Simulation summary

At the r2SCAN+rVV10 level, tetragonal P42/nmc HfO2 with Y substituting 6.25% of the cation sites and F substituting 3.12% of the anion sites (stress-free, Hf30Y2O62F2 SQS supercell, one configuration) (remark: the tetragonal cell is distorted, and is tetragonal only on average; the cell is held, and may deform if free; the atoms moved further after the cell was relaxed, which leaves some stress) shows an effective polar phonon wavenumber of 216 cm^-1.
At the r2SCAN+rVV10 level, tetragonal Hf0.5Zr0.5O2 (P42/nmc) whose cation sites are 3.12% La and 3.12% Ga and whose O sites are 1.56% vacant for charge compensation (stress-free, Hf15Zr15LaGaO63 SQS supercell, one configuration) (remark: the cell is held, and may deform if free) shows an effective polar phonon wavenumber of 193 cm^-1.
According to r2SCAN+rVV10, charge-compensated Mg-doped tetragonal ZrO2 (P42/nmc) with Mg on 6.25% of cation sites and vacancies on 3.12% of O sites (film constrained in plane to the (001) net of the polar phase, biaxially strained by +2%, own lowest-energy orientation, alloy modeled by one Zr30Mg2O62 SQS) (remark: the tetragonal cell is distorted, and is tetragonal only on average; the cell is held, and may deform if free) has an effective polar phonon wavenumber of 133 cm^-1.
At the r2SCAN+rVV10 level, (Ga, Ta)-codoped t-Hf0.5Zr0.5O2 (P42/nmc) with dopants on 6.25% and 6.25% of cation sites, respectively (stress-free, Hf14Zr14Ga2Ta2O64 SQS supercell, one configuration) (remark: the tetragonal cell is distorted, and is tetragonal only on average; the cell is held, and may deform if free) shows an effective polar phonon wavenumber of 211 cm^-1.
According to r2SCAN+rVV10, tetragonal (P42/nmc) HfO2 with Al on 6.25% of the cation sites and F on 3.12% of the anion sites (stress-free, one quasi-random Hf30Al2O62F2 cell) (remark: the cell is held, and may deform if free) has an effective polar phonon wavenumber of 159 cm^-1.